| crystal | system | functional | remark | E_FS − E(site⁰) − E(H2S, gas) [eV] |
|---|---|---|---|---|
| normal C-C bond near the interface between SiO2 and the polar faces of 4H-SiC (model 4) | 1.1 Å into the 4H-SiC from interface 1, the Si face, (0001), of 4H-SiC against SiO2, total charge 0, reaction: C-C + H2S → C-SH + H-C | HSE06 | one path at one site in one model; an end point may not be fully relaxed; the path dips below its end; not checked against measurements | 3.07 |